[DFT (r2SCAN)] AgBiTeO₆ (P-31c): C11 = 194 GPa, C12 = 128 GPa, C13 = 44.4 GPa, C33 = 62.5 GPa, C44 = 7.6 GPa, C15 = -1.3 GPa
[DFT (r2SCAN)] Ca₃Cu₇Si₄ (C2/m): volume-normalised absorption cross-section of a small spherical particle in water over 400–700 nm = 18 μm²/μm³, volume-normalised absorption cross-section of a small spherical particle in water over 700–1350 nm = 6.7 μm²/μm³